DFT results

| crystal | system | theory | remark | ΔE_mix vs. isostructural 2D TaS2 and 2D TaSe2 [meV/atom] |
|---|---|---|---|---|
| Ta4Se5S3 | nanosheet | DFT-PBEsol | doubtful: the cell and its end members may not have kept one structure | -5.108 |
| Ta2Se3S | sheet | DFT-PBEsol | doubtful: the cell and its end members may not have kept one structure | -3.985 |
| Ta2SeS3 | nanosheet | DFT-PBEsol | doubtful: the cell and its end members may not have kept one structure | -3.099 |
| Ta3Se5S | nanosheet | DFT-PBEsol | doubtful: the cell and its end members may not have kept one structure | -0.016 |